Computed values

Calculations on As on Cd's site in wurtzite CdSe in P63mc with G0W0@r2SCAN + r2SCAN+rVV10 relaxation energies (remark: spin-orbit coupling matters here, and is left out; a charge may not be stable; not converged with the cell's size; not checked against measurements) yield a (2+/1+) charge transition level above the VBM of 0.17 eV.